When indium interstitial near the heterointerface of an amorphous Al2O3 film on amorphous InGaZn4O7 (1.6 Å past interface 2 into the amorphous InGaZn4O7, for q = +3 bound to 5 O, for q = +1 bound to 4 O + 1 Zn) is calculated with HSE (remark: one site in one model; one charge is only metastable; the glass itself may hold the carrier; includes a wider rearrangement of the stack; the defect moves or rebonds away from this site; not converged with the cell's size; its depth differs with its charge; this method missed its lab check; includes rebonding), the vertical level above valence band of amorphous InGaZn4O7 (charge +2 to +3) is 1.28 eV, the relaxation energy after the vertical transition (charge +2 to +3) is 1.59 eV and the mass-weighted displacement ΔQ between the charge states (+3/+2) is 65.2 amu^½ Å.
When SiCl2CH3_ad → CH3_ad + SiCl2_ad on NiSi(010) (Ni/Si-term., b < a < c) is calculated with rev-vdW-DF2 (remark: this method missed its lab check), the activation barrier from the adsorbed reactant is 1.01 eV.
We ran r2SCAN ΔSCF on Ge on Y's site next to a vacancy of O in cubic Y2O3 (Ia-3) (charge +3, on the Y site with 6 O at 2.25 to 2.33 Å, atom: Ge with 4 O at 1.79 to 1.84 Å, part of the defect) (remark: such values missed their lab check) and found that its core-level Ge 2p binding-energy shift (relative to Ge on Y's site at charge +1) is 0.50 eV, its initial-state part of the Ge 2p shift (relative to Ge on Y's site at charge +1) is 0.49 eV and its final-state (screening) part of the Ge 2p shift (relative to Ge on Y's site at charge +1) is 0.01 eV.
We ran LDA on single-layer α-In2Se3-structured In2SeTe2 with atomic planes Se/In/Te/In/Te from the bottom up (reversed form, fourfold metal above, in the cell of the polar form with fourfold metal below) (remark: not checked against measurements) and found that its electrostatic potential step (vacuum above minus below) is 1.262 V.
When an O atom (bonded to 3 In; 3.66 Å from the defect) at an O vacancy (charge +2; the missing O was bonded to 4 In; nearest metals In at 2.3 Å, In at 2.5 Å, In at 2.6 Å, In at 2.9 Å and In at 3.2 Å) in amorphous phase of In-Ga-Zn-O with 3:2:1 cation stoichiometry is calculated with LAK on r2SCAN geometries (remark: such values missed their lab check; a learned potential made the glass), the quadrupole coupling C_Q of ¹⁷O is 4.74 MHz.
We ran r2SCAN on HSE06 geometries on Os at the Hf position in monoclinic HfO2 (P21/c) (charge +1, spin 3/2, about C1 symmetry, nucleus: Os with 6 O at 1.89 to 2.05 Å, part of the defect and with the most spin) and found that its net spin on the atom (in its Voronoi cell) is 2.036 electrons.
When a Ga atom (bonded to 5 O at 1.86 to 2.09 Å) in indium gallium oxide (amorphous, 1 In per 2 Ga) (pristine, quenched model 8) is calculated with HSE06 on r2SCAN geometries (remark: such values missed their lab check; a learned potential made the glass), the quadrupole coupling C_Q of ⁷¹Ga is 12.7 MHz.
We ran HISS on B at the Si position complexed with a N vacancy in β-Si3N4 (N sublattice position coordinated by 3 Si atoms, mean separation 1.73 Å, total spin magnetization 1 μB (charge state -1), 0 μB (charge state -2)) (remark: one charge is never the lowest (negative U); the pair isn't bound at some charges; one vibration describes it poorly; such values missed their lab check) and found that its Huang Rhys factor (charge -1, from the geometry of charge -2) is 46, its effective phonon energy (charge -1, along the -1/-2 configuration coordinate) is 45 meV, its Huang Rhys factor (charge -2, from the geometry of charge -1) is 34, its effective phonon energy (charge -2, along the -1/-2 configuration coordinate) is 53 meV and its emission width at 0 K (hole capture at charge -2) is 0.59 eV.
When an ordered monolayer of the aminosilane C14H16F17NSi (O-H* + R-SiMe2(NMe2) → O-SiMe2R* + HNMe2, R = 1H,1H,2H,2H-perfluorodecyl) on α-quartz SiO2(10-10) with 7.6 vicinal silanols per nm² (surface density 2.55 molecules per nm², 2 in each cell) is calculated with rev-vdW-DF2 (remark: this kind of calculation missed its lab check), the monolayer thickness (from the uncoated surface's top atom to the molecules', not counting H) is 12.0 Å.
When the gas-phase dissociative ionization e⁻ + SnH3(NHtBu) → SnH2(NHtBu)⁺ + H + 2 e⁻ is calculated with CCSD(T)//ωB97X-D3(BJ) (remark: not checked against measurements), the thermochemical threshold energy at 0 K is 9.59 eV.
When gaseous MoO(Me-amd)2 (name: bis(N,N'-dimethylacetamidinato)oxomolybdenum) is calculated with G0W0@ωB97X-D3(BJ)//ωB97X-D3(BJ) (remark: not checked against measurements), the binding energy of occupied level 7 (counted from the highest, with levels of like energy grouped) is 11.3 eV, the binding energy of occupied level 8 (counted from the highest, with levels of like energy grouped) is 11.6 eV, the binding energy of occupied level 9 (counted from the highest, with levels of like energy grouped) is 11.7 eV, the binding energy of occupied level 10 (counted from the highest, with levels of like energy grouped) is 12.1 eV, the binding energy of occupied level 11 (counted from the highest, with levels of like energy grouped) is 12.3 eV and the binding energy of occupied level 12 (counted from the highest, with levels of like energy grouped) is 13.6 eV.
When the aqueous reaction SiF3-N(SiH3)2 + HF2⁻ (Si–N scission, SiN_x cluster model) (associative attack at 1 molar etchant, with 4 more water molecules included explicitly) is calculated with PBE0-D3(BJ)/SMD//B3LYP-D4 (remark: this method missed its lab check), the Gibbs energy of the reactant complex relative to the separated reactants (25 °C) is 28.3 kJ/mol, the Gibbs energy of the first transition state relative to the separated reactants (Si-F forms, 25 °C) is 31.6 kJ/mol, the Gibbs energy of the first intermediate relative to the separated reactants (adduct, 25 °C) is -20.5 kJ/mol, the Gibbs energy of the second transition state relative to the separated reactants (Si-F forms and H transfer, 25 °C) is 14.4 kJ/mol, the Gibbs energy of the second intermediate relative to the separated reactants (adduct, 25 °C) is -8.5 kJ/mol and the Gibbs energy of the third transition state relative to the separated reactants (2 H transfers, 25 °C) is 0.2 kJ/mol.
When the etch step (*Si)SiF3 + Cl(g) → *Si• + SiClF3(g) (Cl• breaking the last Si-Si back bond; once the site has reacted with 2 F2) on (2×1)-reconstructed Si(100) carrying one F on every dimer atom (in-plane supercell area: 1.18 nm2) is calculated with HSE06-D3(BJ)//r2SCAN+rVV10 with a ωB97M-V cluster correction (remark: r2SCAN+rVV10 missed its lab check on barriers; a barrierless path may exist; its electronic state is in doubt; semilocal DFT tends to lower or remove radicals' barriers), the activation barrier (from the adsorbed state) is 0.43 eV, the reverse barrier (from the adsorbed products) is 3.10 eV and the overall barrier (largest rise from any state to a later one, desorption included) is 0.43 eV.
When diffusion of the Cu self-interstitial in bulk θ-CuAl2 is calculated with r²SCAN (remark: this method missed its lab check), the migration barrier is 0.74 eV.
We ran HSE06 on r2SCAN geometries on an O atom (neighbours Ga at 1.85 Å (which has 4 O), Zn at 1.91 Å (3 O), Zn at 1.99 Å (4 O); 3.46 Å from the defect) at an O vacancy holding one H (charge 0; as H on metal; the missing O was bonded to 4 Zn; nearest metals Zn at 1.9 Å, Zn at 1.9 Å, Zn at 2.2 Å, Zn at 2.7 Å and Zn at 2.9 Å) in gallium zinc oxide (amorphous, 1 Ga per 5 Zn) (remark: not checked against measurements; a learned potential made the glass; it may ionize in a larger cell; this form is never the stable one in HSE06) and found that its isotropic ¹⁷O hyperfine coupling is -85.0 MHz, its principal ¹⁷O hyperfine value (smallest in size) is -70.0 MHz, its principal ¹⁷O hyperfine value (middle in size) is -70.0 MHz and its principal ¹⁷O hyperfine value (largest in size) is -115 MHz.
We ran RPBE on rescaled r2SCAN geometries on a free-standing 0.68 nm thick (112) film of NbAs (I41md) (thickness: 6 atomic layers, termination: asymmetric (Nb on top), adsorbate: O (ordered, top side only), coverage: 3.2 atoms/nm²) (remark: this method missed its lab check on elements' work functions) and found that its work function (mean of the top and bottom faces) is 4.41 eV.
When the protonolysis reaction Al(CH3)2Cl + CH3CH(CH3)OH → Al(CH3CH(CH3)O)(CH3)Cl + CH4 in the gas phase is calculated with r2SCAN-D4//ωB97X-D3(BJ) (remark: the same calculation in ωB97M-V missed its lab check on activation energies), the activation enthalpy at 298 K (from separated reactants, singlet path) is -44.8 kJ/mol.
We ran RPBE on r2SCAN geometries on migration of the Pd interstitial in RuSi (Pm-3m) (remark: not checked against measurements) and found that its migration barrier (in all three dimensions) is 0.52 eV, its solution energy at the highest saddle (against bulk Pd) is 7.35 eV, its energy of the true interstitial above the lowest form, where it takes a host atom's site is 0.50 eV and its migration barrier as a true interstitial, never resting on a host atom's site is 0.07 eV.
We ran HSE on an Al vacancy near the SiO2/polar-Al0.25Ga0.75N interfaces (depth 1.4 Å in Al0.25Ga0.75N, interface 2 = N-polar (000-1) Al0.25Ga0.75N meeting SiO2, 4 N nearest neighbours) (remark: one site in one model; one charge is only metastable; the defect moves or rebonds away from this site; includes a wider rearrangement of the stack; this method missed its lab check) and found that its transition level above valence band of Al0.25Ga0.75N (+4/+3) is -0.29 eV, its transition level below conduction band of Al0.25Ga0.75N (+4/+3) is 4.01 eV, its transition level above valence band of amorphous SiO2 (+4/+3) is 0.60 eV and its transition level below conduction band of amorphous SiO2 (+4/+3) is 6.87 eV.
When a single Sb adatom at a type-A step edge (square microfacet) of Hf(0001) is calculated with RPBE (remark: the same calculation in r2SCAN+rVV10 missed its lab check on barriers; the program warned about an electronic state; the slab's magnetism may be an artefact), the hopping barrier on the upper terrace is 0.094 eV, the Ehrlich-Schwoebel barrier by a hop (descent saddle less terrace saddle) is 0.696 eV and the Ehrlich-Schwoebel barrier by exchange (descent saddle less terrace saddle) is 0.397 eV.
We ran HSE on N on O's site near the interface of amorphous HfO2 on amorphous InGaZn4O7 (1.9 Å into the amorphous InGaZn4O7 from interface 2, at a site bonded to 1 Ga + 1 In + 2 Zn) (remark: one site in one model; this method missed its lab check) and found that its isotropic N-14 hyperfine coupling of the atom with the most spin (charge state +2) is 35.8 MHz.
We ran r2SCAN + T-matrix and Boltzmann transport on As on O's site in wurtzite BeO (P63mc) (neutral, 1 unpaired electron, 1e20 defects/cm³, averaged over directions) (remark: this method missed its lab check; leaves out scattering by the defect's spin or reorientation) and found that its reduction of the lattice thermal conductivity at 300 K is 68 % and its added thermal resistivity at 300 K is 6.0 m K/kW.
We ran RPBE on C diffusion along the Σ3(112)[1-10] symmetric tilt GB in fcc Ir (remark: the same calculation in r2SCAN missed its lab check) and found that its segregation energy from its most stable site in bulk Ir (negative if bound) is -0.92 eV.
When Ni at the Al position in rhombohedral LaAlO3 (net magnetization 1 μB (q = 0), 2 μB (q = -1)) is calculated with DD-r2SCAN (remark: such values missed their lab check), the vertical emission energy if radiative (electron capture at charge 0) is 3.16 eV, the vertical photoionization energy (electron release from charge -1) is 5.67 eV, the vertical emission energy if radiative (hole capture at charge -1) is 0.57 eV and the vertical photoionization energy (hole release from charge 0) is 3.09 eV.